DFT results

When Sr(Hf) in monoclinic hafnia (#14) (net magnetization 1 μB (q = +1), 0 μB (q = 0), metastable geometry for q = 0) is calculated with HSE06 hybrid DFT, the charge-state transition level (+1/0) referenced to the VBM is 0.66 eV and the charge-state transition level (+1/0) under the CBM is 5.06 eV.

When P(N) in beta-silicon nitride (N site with Si coordination number 3 and average bond distance 1.74 Å, supercell moment 1 μB for charge -1, 0 μB for charge -2, metastable atomic arrangement for charge -1) is calculated with HSE06 hybrid DFT (remark: one charge is never the lowest (negative U)), the charge-state transition level (-1/-2) referenced to the VBM is 3.67 eV and the charge-state transition level (-1/-2) under the CBM is 2.10 eV.

When P(i) in hexagonal gallium nitride is calculated with r2SCAN with HSE06 band edges (remark: a lower state may be missing; the guest may have taken a host atom's site; an unsure finite-size correction; the host's gap may be too narrow), the charge-state transition level (+5/+3) referenced to the VBM is 1.13 eV and the charge-state transition level (+5/+3) under the CBM is 2.08 eV.

When Ga on W's site in free-standing monolayer 2H-WS2 is calculated with rev-vdW-DF2 (remark: such values missed their lab check), the charge-state transition level (-1/-2) referenced to the VBM is 1.97 eV, the charge-state transition level (-1/-2) under the CBM is -0.11 eV and the ε(-1/-2) vs. vacuum is -3.96 eV.

When the O(i)–O(i) complex in α-aluminum oxide (#167) (most stable geometry for each charge state) is calculated with HSE06 hybrid DFT (remark: not checked against measurements), the charge-state transition level (+2/+1) referenced to the VBM is 0.97 eV, the ∂(ε(+2/+1) − E_VBM)/∂P is -18 meV/GPa and the pressure coefficient of the (+2/+1) transition level relative to the conduction band, as depth below the CBM is 69 meV/GPa.

When C(Zr) in polar orthorhombic zirconium dioxide is calculated with G0W0@r2SCAN + r2SCAN relaxation energies (remark: the carriers may be the host's own; a charge may not be stable; the host's gap may be too narrow; the carriers probably lie mostly on the host's atoms; not converged with the cell's size; not checked against measurements), the charge-state transition level (+4/+3) referenced to the VBM is 1.02 eV.

We ran G0W0@r2SCAN + r2SCAN relaxation energies on Sb(Be) in wurtzite beryllium oxide (#186) (remark: not converged with the cell's size; an unsure finite-size correction; a charge may not be stable; the host's gap may be too narrow; not checked against measurements) and found that its charge-state transition level (-3/-4) referenced to the VBM is 9.99 eV and its charge-state transition level (-4/-5) referenced to the VBM is 10.04 eV.

We ran dielectric-dependent range-separated hybrid r2SCAN on Cr_S in free-standing monolayer 2H-MoS2 (remark: such values missed their lab check) and found that its charge-state transition level (+1/0) referenced to the VBM is 0.83 eV, its charge-state transition level (+1/0) under the CBM is 1.93 eV, its ε(+1/0) vs. vacuum is -5.83 eV, its charge-state transition level (0/-1) referenced to the VBM is 1.83 eV, its charge-state transition level (0/-1) under the CBM is 0.92 eV and its ε(0/-1) vs. vacuum is -4.83 eV.

When the O(i)–W(In) complex in monoclinic IGZO (#10) (ordered-cation model, ground-state structure for each q) is calculated with r2SCAN meta-GGA (remark: not checked against measurements), the charge-state transition level (+3/+1) referenced to the VBM is 0.46 eV, the ∂(ε(+3/+1) − E_VBM)/∂P is -23 meV/GPa and the pressure coefficient of the (+3/+1) transition level relative to the conduction band, as depth below the CBM is 43 meV/GPa.

We ran DD-r2SCAN on Ag(Si) in 4H-silicon carbide (#186) (most stable geometry for each charge state) (remark: not checked against measurements) and found that its charge-state transition level (+1/0) referenced to the VBM is 0.50 eV, its ∂(ε(+1/0) − E_VBM)/∂P is 4 meV/GPa and its pressure coefficient of the (+1/0) transition level relative to the conduction band, as depth below the CBM is -1 meV/GPa.

We ran HSE06 hybrid DFT on V(Si) in orthorhombic disilicon dinitride oxide (#36) (net magnetization 0 μB (q = 0), 1 μB (q = -1), metastable geometry for q = -1) (remark: one charge is never the lowest (negative U)) and found that its charge-state transition level (0/-1) referenced to the VBM is 3.20 eV and its charge-state transition level (0/-1) under the CBM is 3.39 eV.

When Cd on Si's site in diamond cubic Si (Fd-3m) (in its lowest form at each charge) is calculated with r2SCAN meta-GGA (remark: the spin is unsure), the charge-state transition level (+1/0) referenced to the VBM is 0.05 eV, the ∂(ε(+1/0) − E_VBM)/∂P is -4 meV/GPa and the pressure coefficient of the (+1/0) transition level relative to the conduction band, as depth below the CBM is -13 meV/GPa.

When Zr on Al's site in ScAl7N8 (Cm) (an ordered alloy, on the 2a site with 4 N neighbours at a mean 1.91 Å) is calculated with G0W0@r2SCAN + r2SCAN relaxation energies (remark: less sure for a partly filled d or f shell; the host's gap may be too narrow; not converged with the cell's size; not checked against measurements), the charge-state transition level (+1/0) referenced to the VBM is 4.62 eV.

When the V(O)–V(O) complex in β-gallium(III) oxide (O sites with 3 Ga ligands, mean bond length 1.87 Å, and 3 Ga ligands, mean bond length 1.87 Å, net spin moment 1 μB when the charge is +1 and 0 μB when it is 0, metastable geometry at charge +1) is calculated with HSE06 hybrid DFT (remark: one charge is never the lowest (negative U)), the charge-state transition level (+1/0) referenced to the VBM is 1.92 eV and the charge-state transition level (+1/0) under the CBM is 2.29 eV.

We ran HSE06 on r2SCAN geometries on Mg_i in amorphous Al2O3 (averaged over cells with only the lowest-energy site of each counted) (remark: not checked against measurements; a learned potential made the glass; charge or spin leaves the guest in some cells; a charge between them is left out, as it didn't stay on the guest) and found that its charge-state transition level (+2/0) referenced to the VBM is 4.37 eV.